Simulation summary

Within RPBE//rev-vdW-DF2, the reaction NH3* + Br* → NH2* + HBr* on Si-terminated ZrSi2(021) (axes c < a < b) is found to have an activation barrier from the separately adsorbed reactants of 1.43 eV.